binary-encounter-Bethe (BEB) theory on G0W0 levels//ωB97X-D3(BJ) gives gaseous Rh(OH)3 (name: trihydroxorhodium) (remark: not checked against measurements) a total electron-impact ionization cross section Q_ion(10 eV) of 0.106 Å², a total electron-impact ionization cross section Q_ion(12 eV) of 0.626 Å², a total electron-impact ionization cross section Q_ion(15 eV) of 1.89 Å², a total electron-impact ionization cross section Q_ion(20 eV) of 4.35 Å², a total electron-impact ionization cross section Q_ion(30 eV) of 7.88 Å² and a total electron-impact ionization cross section Q_ion(50 eV) of 11.1 Å².

r2SCAN + T-matrix and Boltzmann transport gives a manganese atom occupying a gallium lattice site in α-gallia (defect charge +1, spin moment 3 μB, concentration 1·10²⁰ cm⁻³, neglecting scattering by free electrons and holes) (remark: this method missed its lab check on dopants that give free carriers; the defect's scattering is probably a little low; leaves out scattering by the defect's spin or reorientation) an average phonon-defect relaxation rate 1/τ at 1.5 THz, force-constant change only of 0.26 ns⁻¹, an average phonon-defect relaxation rate 1/τ at 2 THz, force-constant change only of 0.99 ns⁻¹, an average phonon-defect relaxation rate 1/τ at 3 THz, force-constant change only of 8.2 ns⁻¹, an average phonon-defect relaxation rate 1/τ at 4 THz, force-constant change only of 37 ns⁻¹, an average phonon-defect relaxation rate 1/τ at 6 THz, force-constant change only of 24 ns⁻¹ and an average phonon-defect relaxation rate 1/τ at 8 THz, force-constant change only of 48 ns⁻¹.

hybrid DFT (HSE06) predicts that a Si vacancy with added 4 H near the interface of SiO2 on Si0.75Ge0.25(001) strained to Si (3.5 Å deep in Si0.75Ge0.25, measured from interface 1) (remark: one site in one model; a nearby site is lower; a lower state of another sort isn't counted; includes a wider rearrangement of the stack; not checked against measurements) has a passivation reaction energy relative to H2 molecules, with the Fermi level at Si0.75Ge0.25 midgap (negative if exothermic) of -2.84 eV.

ωB97M-V/SMD//B3LYP-D4 gives the aqueous cleavage of the Hf-N bond of HfF3-NH2 (a cluster model of the oxidised surface of a nitride of Hf) by OH⁻ (3 further explicit waters, etchant at 1 mol/L, hydrolysis) (remark: this method missed its lab check; includes the metal's uptake of water; the metal may hold too few waters) an electronic energy of the entrance-channel complex relative to the separated-reactant asymptote of -279.6 kJ mol⁻¹, a relative electronic energy of the Hf–N cleavage transition state (separated reactants as zero) of -239.2 kJ mol⁻¹ and an electronic energy of the post-reactive complex measured from the reactants at infinite separation of -273.4 kJ mol⁻¹.

DFT-PBEsol gives the band of the umbrella of CH3 bonded to C (one mode per cell) at the reacting site after the step Pt(MeCp)Me3 → Pt(MeCp)Me2* + Me* on bare molybdenum (110) substrate (1.1 nm² supercell) (remark: such values missed their lab check in r2SCAN+rVV10; other bonds also changed, which the equation doesn't show; the product may have lower forms) a harmonic vibrational frequency of 1324 cm-1.

r2SCAN+rVV10 with HSE06 band edges gives Ca on Ge's site in cristobalite-like GeSe2 in I-42d an ε(0/2−) − Ev of 1.14 eV and an Ec − ε(0/2−) of 1.24 eV.

DFT (r2SCAN) gives an ordered alloy with cobalt at a site fraction x = 1/16 on the ruthenium sublattice of ruthenium metal in #194 (cell formula Ru15Co, SG P-6m2, charge 0, tensile axis [0001], other σij = 0) a length of the most stretched Ru–Ru bond at 9.3% tensile strain of 2.855 angstrom, a length of the most stretched Ru–Ru bond at 10% tensile strain of 2.893 angstrom and a length of the most stretched Ru–Ru bond at 12.5% tensile strain of 3.027 angstrom.

RPBE on r2SCAN geometries predicts that a gallium atom occupying a tantalum lattice site in Ta5N6 in #193 (most favorable crystallographically distinct site) (remark: not checked against measurements) has a solution energy of Ga relative to bulk Ga and bulk Ta of 1.97 eV.